DFT (r2SCAN) gives fcc Cu symmetric tilt Σ5 (210)/[001] GB with C solute (lowest-energy interstitial site, one solute atom per 0.86 nm²) (remark: this method missed its lab check) a segregation energy relative to an interstitial site in bulk Cu (negative = favorable segregation) of -0.82 eV.